Computed values

According to DFT (r2SCAN), Y5Zn2Al in I4/mcm has an Y 4d electron count per atom (filled states) of 2.2, a centroid of the occupied Y 4d PDOS (EF = 0) of -1.26 eV, a Zn 3d electron count per atom (filled states) of 9.9, a centroid of the occupied Zn 3d PDOS (EF = 0) of -7.09 eV, an Al 3p electron count per atom (filled states) of 2.7 and a centroid of the occupied Al 3p PDOS (EF = 0) of -1.37 eV. At the DFT (r2SCAN) level, Sr6Au3Zn in #11 shows an Au 5d electron count per atom (filled states) of 9.9, a centroid of the occupied Au 5d PDOS (EF = 0) of -4.72 eV, a Zn 3d electron count per atom (filled states) of 10 and a centroid of the occupied Zn 3d PDOS (EF = 0) of -7.38 eV. According to DFT (r2SCAN), Sr2Cu3P4 in #72 has a Cu 3d electron count per atom (filled states) of 9.7, a centroid of the occupied Cu 3d PDOS (EF = 0) of -3.50 eV, a P 3p electron count per atom (filled states) of 4.2 and a centroid of the occupied P 3p PDOS (EF = 0) of -3.83 eV. At the DFT (r2SCAN) level, Sc2Pt2Ga3Ge in #8 shows a Ga 4p electron count per atom (filled states) of 2.4, a centroid of the occupied Ga 4p PDOS (EF = 0) of -3.84 eV, a Ge 4s electron count per atom (filled states) of 1.3, a centroid of the occupied Ge 4s PDOS (EF = 0) of -9.55 eV, a Ge 4p electron count per atom (filled states) of 2.9 and a centroid of the occupied Ge 4p PDOS (EF = 0) of -4.12 eV. At the r2SCAN+rVV10 level, Sr3SnSe4 in #25 shows a Sn 5s electron count per atom (filled states) of 1.9, a centre of gravity of the occupied Sn 5s states with respect to the top of the valence band of -5.85 eV, a Sn 5p electron count per atom (filled states) of 1.8, a Se 4p electron count per atom (filled states) of 5.2 and a centre of gravity of the occupied Se 4p states with respect to the top of the valence band of -2.41 eV. According to r2SCAN+rVV10, C8H12N6NiO6 in #14 has a N 2p electron count per atom (filled states) of 3.4, a centre of gravity of the occupied N 2p states with respect to the top of the valence band of -5.55 eV, a H 1s electron count per atom (filled states) of 0.6 and a centre of gravity of the occupied H 1s states with respect to the top of the valence band of -7.08 eV. According to r2SCAN+U, MnCrSbF6 in #15 has a Sb 5p electron count per atom (filled states) of 1.6, a centre of gravity of the occupied Sb 5p states with respect to the top of the valence band of -3.10 eV, a F 2p electron count per atom (filled states) of 5.7 and a centre of gravity of the occupied F 2p states with respect to the top of the valence band of -5.90 eV. According to r2SCAN+rVV10, C13H20BrNO2 in #2 has a N 2p electron count per atom (filled states) of 2.5, a centre of gravity of the occupied N 2p states with respect to the top of the valence band of -6.27 eV, a Br 4p electron count per atom (filled states) of 5.7 and a centre of gravity of the occupied Br 4p states with respect to the top of the valence band of -0.24 eV. At the DFT (r2SCAN) level, HfZr3In2C2 in #156 shows a Hf 5d electron count per atom (filled states) of 2.9, a Zr 4d electron count per atom (filled states) of 2.9, a centroid of the occupied Zr 4d PDOS (EF = 0) of -2.37 eV, an In 5s electron count per atom (filled states) of 1.2, a centroid of the occupied In 5s PDOS (EF = 0) of -5.20 eV and an In 5p electron count per atom (filled states) of 2.2. According to DFT (r2SCAN), Ti2NbSnN in #63 has a Ti 3d electron count per atom (filled states) of 2.8, a centroid of the occupied Ti 3d PDOS (EF = 0) of -2.26 eV, a Nb 4d electron count per atom (filled states) of 4.1, a centroid of the occupied Nb 4d PDOS (EF = 0) of -2.57 eV, a Sn 5s electron count per atom (filled states) of 1.3 and a centroid of the occupied Sn 5s PDOS (EF = 0) of -8.58 eV. According to DFT (r2SCAN), LiLa2ReO6 in #14 has an O 2p electron count per atom (filled states) of 4.8 and a centre of gravity of the occupied O 2p states with respect to the top of the valence band of -4.29 eV. According to DFT (r2SCAN), Nb2PtBe2 in P4/mbm has a Nb 4d electron count per atom (filled states) of 4.1, a centroid of the occupied Nb 4d PDOS (EF = 0) of -2.31 eV, a Pt 5d electron count per atom (filled states) of 8.6 and a centroid of the occupied Pt 5d PDOS (EF = 0) of -4.20 eV. At the DFT (r2SCAN) level, La3Ag2Zn7 in #166 shows a Zn 3d electron count per atom (filled states) of 10 and a centroid of the occupied Zn 3d PDOS (EF = 0) of -7.31 eV. At the DFT (r2SCAN) level, Y3HfAl8 in #156 shows an Y 4d electron count per atom (filled states) of 2.3, a centroid of the occupied Y 4d PDOS (EF = 0) of -1.90 eV, a Hf 5d electron count per atom (filled states) of 3.0, a centroid of the occupied Hf 5d PDOS (EF = 0) of -1.63 eV, an Al 3p electron count per atom (filled states) of 2.2 and a centroid of the occupied Al 3p PDOS (EF = 0) of -3.25 eV. According to DFT (r2SCAN), LaPd4Al8 in #139 has a La 5d electron count per atom (filled states) of 2.5, a centroid of the occupied La 5d PDOS (EF = 0) of -2.64 eV, a La 4f electron count per atom (filled states) of 0.2, a centroid of the occupied La 4f PDOS (EF = 0) of -2.24 eV, a Pd 4d electron count per atom (filled states) of 9.3 and a centroid of the occupied Pd 4d PDOS (EF = 0) of -4.13 eV. At the DFT (r2SCAN) level, KPbRhO4 in Imma shows a K 3p electron count per atom (filled states) of 5.9, a centre of gravity of the occupied K 3p states with respect to the top of the valence band of -12.43 eV, a Pb 6s electron count per atom (filled states) of 1.3, a centre of gravity of the occupied Pb 6s states with respect to the top of the valence band of -7.14 eV, a Pb 6p electron count per atom (filled states) of 0.9 and a centre of gravity of the occupied Pb 6p states with respect to the top of the valence band of -4.16 eV. At the DFT (r2SCAN) level, Ti5Ir6In in #65 shows a Ti 3d electron count per atom (filled states) of 2.8, a centroid of the occupied Ti 3d PDOS (EF = 0) of -2.94 eV, an Ir 5d electron count per atom (filled states) of 8.0, a centroid of the occupied Ir 5d PDOS (EF = 0) of -3.52 eV, an In 5s electron count per atom (filled states) of 1.2 and a centroid of the occupied In 5s PDOS (EF = 0) of -7.27 eV. At the DFT (r2SCAN) level, RhGaGe2 in #63 shows a Ge 4s electron count per atom (filled states) of 1.4, a centroid of the occupied Ge 4s PDOS (EF = 0) of -8.88 eV, a Ge 4p electron count per atom (filled states) of 2.6 and a centroid of the occupied Ge 4p PDOS (EF = 0) of -4.52 eV. At the DFT (r2SCAN) level, La15GdO24 in C2 shows a La 5d electron count per atom (filled states) of 1.2, a centre of gravity of the occupied La 5d states with respect to the top of the valence band of -1.59 eV, a La 4f electron count per atom (filled states) of 0.2, a centre of gravity of the occupied La 4f states with respect to the top of the valence band of -0.76 eV, a Gd 5d electron count per atom (filled states) of 1.2 and a centre of gravity of the occupied Gd 5d states with respect to the top of the valence band of -1.56 eV. According to DFT (r2SCAN), Na2Cd2O3 in #14 has a Cd 4d electron count per atom (filled states) of 9.9, a centre of gravity of the occupied Cd 4d states with respect to the top of the valence band of -6.94 eV, an O 2p electron count per atom (filled states) of 5.3 and a centre of gravity of the occupied O 2p states with respect to the top of the valence band of -1.68 eV. At the r2SCAN+rVV10 level, Ba4BiAs2 in #122 shows an As 4s electron count per atom (filled states) of 1.8, a centroid of the occupied As 4s PDOS (EF = 0) of -8.80 eV, an As 4p electron count per atom (filled states) of 4.8 and a centroid of the occupied As 4p PDOS (EF = 0) of -0.78 eV. According to r2SCAN+rVV10, C16H10Br2O3 in P-1 has a C 2p electron count per atom (filled states) of 2.7, a centre of gravity of the occupied C 2p states with respect to the top of the valence band of -4.78 eV, a H 1s electron count per atom (filled states) of 0.7, a centre of gravity of the occupied H 1s states with respect to the top of the valence band of -5.62 eV, an O 2p electron count per atom (filled states) of 4.4 and a centre of gravity of the occupied O 2p states with respect to the top of the valence band of -3.94 eV. At the DFT (r2SCAN) level, Hf6PdGe2 in #189 shows a Ge 4p electron count per atom (filled states) of 3.1 and a centroid of the occupied Ge 4p PDOS (EF = 0) of -2.94 eV. At the DFT (r2SCAN) level, CuAu5Ga2 in #55 shows a Cu 3d electron count per atom (filled states) of 9.8, a centroid of the occupied Cu 3d PDOS (EF = 0) of -2.34 eV, an Au 5d electron count per atom (filled states) of 9.7, a centroid of the occupied Au 5d PDOS (EF = 0) of -4.87 eV, a Ga 4s electron count per atom (filled states) of 1.4 and a centroid of the occupied Ga 4s PDOS (EF = 0) of -6.57 eV. According to r2SCAN+rVV10, CsAgBrF in #186 has a Cs 5p electron count per atom (filled states) of 5.9, a centre of gravity of the occupied Cs 5p states with respect to the top of the valence band of -6.65 eV, an Ag 4d electron count per atom (filled states) of 9.9, a centre of gravity of the occupied Ag 4d states with respect to the top of the valence band of -1.88 eV, a Br 4p electron count per atom (filled states) of 5.6 and a centre of gravity of the occupied Br 4p states with respect to the top of the valence band of -2.46 eV. At the DFT (r2SCAN) level, BaAlSi in #194 shows a Ba 5p electron count per atom (filled states) of 6.0, a centroid of the occupied Ba 5p PDOS (EF = 0) of -13.75 eV, an Al 3p electron count per atom (filled states) of 2.5, a centroid of the occupied Al 3p PDOS (EF = 0) of -3.00 eV, a Si 3p electron count per atom (filled states) of 3.5 and a centroid of the occupied Si 3p PDOS (EF = 0) of -2.66 eV. According to DFT (r2SCAN), Sc4CoPd2Ag in #166 has a Sc 3d electron count per atom (filled states) of 1.8, a centroid of the occupied Sc 3d PDOS (EF = 0) of -2.03 eV, a Co 3d electron count per atom (filled states) of 7.8, a centroid of the occupied Co 3d PDOS (EF = 0) of -2.02 eV, a Pd 4d electron count per atom (filled states) of 9.3 and a centroid of the occupied Pd 4d PDOS (EF = 0) of -3.68 eV. At the DFT (r2SCAN) level, ScTiS3 in #12 shows a Sc 3d electron count per atom (filled states) of 1.7, a Ti 3d electron count per atom (filled states) of 2.7, a centroid of the occupied Ti 3d PDOS (EF = 0) of -3.25 eV, a S 3p electron count per atom (filled states) of 4.7 and a centroid of the occupied S 3p PDOS (EF = 0) of -3.92 eV. At the DFT (r2SCAN) level, Sc4GeSiN in #63 shows a Sc 3d electron count per atom (filled states) of 1.7, a centroid of the occupied Sc 3d PDOS (EF = 0) of -2.68 eV, a Ge 4s electron count per atom (filled states) of 1.5, a centroid of the occupied Ge 4s PDOS (EF = 0) of -8.84 eV, a Ge 4p electron count per atom (filled states) of 3.5 and a centroid of the occupied Ge 4p PDOS (EF = 0) of -2.48 eV. At the r2SCAN+rVV10 level, C12H16BN6NaS3 in #2 shows a B 2p electron count per atom (filled states) of 1.8, a centre of gravity of the occupied B 2p states with respect to the top of the valence band of -5.67 eV, a C 2p electron count per atom (filled states) of 2.7, a centre of gravity of the occupied C 2p states with respect to the top of the valence band of -6.12 eV, a N 2p electron count per atom (filled states) of 3.3 and a centre of gravity of the occupied N 2p states with respect to the top of the valence band of -6.59 eV. According to DFT (r2SCAN), Ti2MnNiIr2Ga2 in #115 has an Ir 5d electron count per atom (filled states) of 8.0, a centroid of the occupied Ir 5d PDOS (EF = 0) of -3.54 eV, a Ga 4s electron count per atom (filled states) of 1.2, a centroid of the occupied Ga 4s PDOS (EF = 0) of -7.91 eV, a Ga 4p electron count per atom (filled states) of 2.7 and a centroid of the occupied Ga 4p PDOS (EF = 0) of -4.01 eV. At the DFT (r2SCAN) level, CoPtSn4 in #123 shows a Sn 5p electron count per atom (filled states) of 2.6 and a centroid of the occupied Sn 5p PDOS (EF = 0) of -3.95 eV.